Simulation summary

- C₆H₆IP (P2₁/m): rVV10 lowest optical-branch frequency at the BZ center (negative for an imaginary mode) 10.50 cm^-1